ScAgGa2 in P4/mmm by MACE-MPA-0 (machine-learned potential) → Hill-averaged shear modulus GH 36.81 GPa, aggregate Young's modulus Y (VRH) 95.25 GPa, elastic stiffness c11 107.8 GPa, elastic stiffness c12 51.09 GPa, elastic stiffness c13 63.90 GPa, elastic stiffness c33 126.4 GPa
Cd4SSe2Te in Amm2 by Stillinger-Weber (force field) → Hill-averaged shear modulus GH 29.08 GPa, aggregate Young's modulus Y (VRH) 73.50 GPa, Hill-averaged Poisson ratio 0.264, polycrystalline P-wave velocity 4.021 km/s, polycrystalline shear wave velocity 2.278 km/s, ΘD (elastic) 247.1 K
NdNi4Ag in F-43m by MACE-MPA-0 (machine-learned potential) → Hill-averaged shear modulus GH 53.03 GPa, aggregate Young's modulus Y (VRH) 139.2 GPa, elastic stiffness c11 186.6 GPa, elastic stiffness c12 92.68 GPa, elastic stiffness c44 57.51 GPa, Hill-averaged Poisson ratio 0.313
Ga5NAs4 in Imm2 by PET-OMat-S (machine-learned potential) → Hill-averaged shear modulus GH 42.00 GPa, aggregate Young's modulus Y (VRH) 104.5 GPa, Hill-averaged Poisson ratio 0.244, estimated Vickers hardness (empirical correlation) 6.343 GPa, polycrystalline P-wave velocity 4.853 km/s, polycrystalline shear wave velocity 2.824 km/s
TiV4O8 in C2/m by MACE-MPA-0 (machine-learned potential) (remark: not the ground state) → Hill-averaged shear modulus GH 46.69 GPa, aggregate Young's modulus Y (VRH) 123.2 GPa, Hill-averaged Poisson ratio 0.319, polycrystalline P-wave velocity 6.422 km/s, polycrystalline shear wave velocity 3.312 km/s, ΘD (elastic) 490.7 K
AlGaTe3 in R32 by PET-OMAD-S (machine-learned potential) → Hill-averaged shear modulus GH 13.89 GPa, aggregate Young's modulus Y (VRH) 38.47 GPa, elastic stiffness c11 83.90 GPa, elastic stiffness c12 49.10 GPa, elastic stiffness c13 37.96 GPa, elastic stiffness c33 84.79 GPa
ZnBaOTe in P63mc by PET-OMAD-S (machine-learned potential) → Hill-averaged shear modulus GH 23.08 GPa, aggregate Young's modulus Y (VRH) 59.17 GPa, elastic stiffness c11 83.67 GPa, elastic stiffness c12 39.21 GPa, elastic stiffness c13 25.68 GPa, elastic stiffness c33 65.02 GPa
Rh2MgBaN2 in P4/mmm by PET-OMAD-S (machine-learned potential) → Hill-averaged shear modulus GH 44.60 GPa, aggregate Young's modulus Y (VRH) 117.3 GPa, elastic stiffness c11 139.5 GPa, elastic stiffness c12 35.62 GPa, elastic stiffness c13 55.00 GPa, elastic stiffness c33 564.5 GPa
VMo2 in P-3m1 by PET-OMat-S (machine-learned potential) → Hill-averaged shear modulus GH 83.37 GPa, aggregate Young's modulus Y (VRH) 223.3 GPa, elastic stiffness c11 336.5 GPa, elastic stiffness c12 167.9 GPa, elastic stiffness c13 190.2 GPa, elastic stiffness c33 313.7 GPa
Cs2CaI3Cl in Immm by DFT-LDA → Hill-averaged shear modulus GH 5.71 GPa, aggregate Young's modulus Y (VRH) 15.57 GPa, ω_max(Γ) of the simulation cell 298.4 cm⁻¹, Hill-averaged Poisson ratio 0.362, polycrystalline P-wave velocity 2.546 km/s, polycrystalline shear wave velocity 1.185 km/s
RbGeP in R3m by PET-OMat-S (machine-learned potential) → Hill-averaged shear modulus GH 20.96 GPa, aggregate Young's modulus Y (VRH) 51.33 GPa, elastic stiffness c11 64.61 GPa, elastic stiffness c12 15.98 GPa, elastic stiffness c13 13.14 GPa, elastic stiffness c33 65.44 GPa
GaAuYMg in F-43m by PET-MAD-S 1.6 (machine-learned potential) → Hill-averaged shear modulus GH 15.51 GPa, aggregate Young's modulus Y (VRH) 43.33 GPa, elastic stiffness c11 92.99 GPa, elastic stiffness c12 58.52 GPa, elastic stiffness c44 14.46 GPa, Hill-averaged Poisson ratio 0.397
α-BiB3O6 by PET-OMAD-S (machine-learned potential) → Hill-averaged shear modulus GH 27.72 GPa, aggregate Young's modulus Y (VRH) 70.36 GPa, Hill-averaged Poisson ratio 0.269, polycrystalline P-wave velocity 4.271 km/s, polycrystalline shear wave velocity 2.401 km/s, ΘD (elastic) 350.8 K
MgNa2H4 in I4/mmm by DFT (PBEsol) → Hill-averaged shear modulus GH 23.96 GPa, aggregate Young's modulus Y (VRH) 57.42 GPa, elastic stiffness c11 62.13 GPa, elastic stiffness c12 13.05 GPa, elastic stiffness c13 18.82 GPa
Ca2Au2AsSb in P3m1 by PET-MAD-S 1.6 (machine-learned potential) → Hill-averaged shear modulus GH 27.67 GPa, aggregate Young's modulus Y (VRH) 70.82 GPa, elastic stiffness c11 130.9 GPa, elastic stiffness c12 73.09 GPa, elastic stiffness c13 21.07 GPa, elastic stiffness c33 57.24 GPa
Ga3AuMg2 in Pmm2 by PET-OMat-S (machine-learned potential) (remark: doubtful: it relaxed to a cell whose proportions differ from the given one's by over 8%) → Hill-averaged shear modulus GH 11.51 GPa, aggregate Young's modulus Y (VRH) 32.41 GPa, Hill-averaged Poisson ratio 0.408, polycrystalline P-wave velocity 3.326 km/s, polycrystalline shear wave velocity 1.309 km/s, ΘD (elastic) 166.3 K
In2BaS2Se2 in Cccm by PET-OMAD-S (machine-learned potential) → Hill-averaged shear modulus GH 15.26 GPa, aggregate Young's modulus Y (VRH) 38.92 GPa, Hill-averaged Poisson ratio 0.275, polycrystalline P-wave velocity 3.204 km/s, polycrystalline shear wave velocity 1.785 km/s, ΘD (elastic) 192.2 K
MgZn2BaSi2O8 in P-3 by rigid-ion Morse (force field) → Hill-averaged shear modulus GH 50.70 GPa, aggregate Young's modulus Y (VRH) 132.5 GPa, elastic stiffness c11 222.3 GPa, elastic stiffness c12 109.2 GPa, elastic stiffness c13 53.64 GPa, elastic stiffness c33 172.6 GPa
Sn4PbSe5 in R-3m by DFT (PBEsol) → Hill-averaged shear modulus GH 31.84 GPa, aggregate Young's modulus Y (VRH) 80.15 GPa, elastic stiffness c11 95.89 GPa, elastic stiffness c12 26.77 GPa, elastic stiffness c13 43.04 GPa, elastic stiffness c33 80.16 GPa
Ga2Al2Cr in Fmmm by SevenNet-0 (machine-learned potential) → Hill-averaged shear modulus GH 44.28 GPa, aggregate Young's modulus Y (VRH) 116.9 GPa, ω_max(Γ) of the simulation cell 426.3 cm⁻¹, Hill-averaged Poisson ratio 0.320, polycrystalline P-wave velocity 6.064 km/s, polycrystalline shear wave velocity 3.117 km/s
GaInBP3 in P3m1 by DFT (PBEsol) → Hill-averaged shear modulus GH 46.40 GPa, aggregate Young's modulus Y (VRH) 118.4 GPa, elastic stiffness c11 136.8 GPa, elastic stiffness c12 57.39 GPa, elastic stiffness c13 49.19 GPa
In5PAs2Sb2 in C2/m by PET-MAD-S 1.6 (machine-learned potential) → Hill-averaged shear modulus GH 28.53 GPa, aggregate Young's modulus Y (VRH) 73.17 GPa, Hill-averaged Poisson ratio 0.282, polycrystalline P-wave velocity 3.739 km/s, polycrystalline shear wave velocity 2.059 km/s, ΘD (elastic) 234.8 K
LiAgS in Cmme by MACE-MPA-0 (machine-learned potential) → Hill-averaged shear modulus GH 13.11 GPa, aggregate Young's modulus Y (VRH) 35.17 GPa, Hill-averaged Poisson ratio 0.342, polycrystalline P-wave velocity 3.642 km/s, polycrystalline shear wave velocity 1.787 km/s, ΘD (elastic) 220.8 K
PtSnS2TeSe in C2/m by rVV10 → Hill-averaged shear modulus GH 21.89 GPa, aggregate Young's modulus Y (VRH) 55.38 GPa, ω_max(Γ) of the simulation cell 281.1 cm⁻¹, alloy formation enthalpy from the P2/m parent compounds SnPtS2Te2 and SnPtS2Se2 -0.505 meV per atom, Hill-averaged Poisson ratio 0.265
InCu2BSe4 in I-4 by PET-MAD-S 1.6 (machine-learned potential) → Hill-averaged shear modulus GH 31.60 GPa, aggregate Young's modulus Y (VRH) 82.42 GPa, elastic stiffness c11 97.21 GPa, elastic stiffness c12 54.17 GPa, elastic stiffness c13 57.24 GPa, elastic stiffness c33 99.79 GPa
RuGe2 in C2/m by PET-MAD-S 1.6 (machine-learned potential) → Hill-averaged shear modulus GH 87.93 GPa, aggregate Young's modulus Y (VRH) 217.3 GPa, Hill-averaged Poisson ratio 0.236, polycrystalline P-wave velocity 5.380 km/s, polycrystalline shear wave velocity 3.164 km/s, ΘD (elastic) 418.5 K
Zr2CaSO8 in Cmmm by MACE-MPA-0 (machine-learned potential) → Hill-averaged shear modulus GH 78.85 GPa, aggregate Young's modulus Y (VRH) 203.2 GPa, Hill-averaged Poisson ratio 0.289, polycrystalline P-wave velocity 7.742 km/s, polycrystalline shear wave velocity 4.220 km/s, ΘD (elastic) 612.9 K
Au2CaSiSTe3 in Cm by PET-OMat-S (machine-learned potential) → Hill-averaged shear modulus GH 9.91 GPa, aggregate Young's modulus Y (VRH) 27.24 GPa, Hill-averaged Poisson ratio 0.375, polycrystalline P-wave velocity 2.821 km/s, polycrystalline shear wave velocity 1.263 km/s, ΘD (elastic) 137.6 K
AlB4P3As2 in R3m by PET-OMAD-S (machine-learned potential) → Hill-averaged shear modulus GH 84.84 GPa, aggregate Young's modulus Y (VRH) 206.9 GPa, elastic stiffness c11 235.7 GPa, elastic stiffness c12 58.31 GPa, elastic stiffness c13 55.28 GPa, elastic stiffness c33 302.9 GPa
AlVO4 in P2/c by CHGNet 0.3.0 (machine-learned potential) (remark: doubtful: the cell is unstable against strain in DFT) → Hill-averaged shear modulus GH 46.05 GPa, aggregate Young's modulus Y (VRH) 127.5 GPa, Hill-averaged Poisson ratio 0.385, polycrystalline P-wave velocity 7.687 km/s, polycrystalline shear wave velocity 3.330 km/s, ΘD (elastic) 529.6 K
AgZn2Lu3Li3 in P-62m by SevenNet-l3i5 (machine-learned potential) → Hill-averaged shear modulus GH 16.34 GPa, aggregate Young's modulus Y (VRH) 44.48 GPa, elastic stiffness c11 69.36 GPa, elastic stiffness c12 39.33 GPa, elastic stiffness c13 49.14 GPa, elastic stiffness c33 68.89 GPa
TlPN2 in Fd-3m by GAM → Hill-averaged shear modulus GH 111.7 GPa, aggregate Young's modulus Y (VRH) 277.3 GPa, elastic stiffness c11 272.0 GPa, elastic stiffness c12 131.5 GPa, elastic stiffness c44 152.5 GPa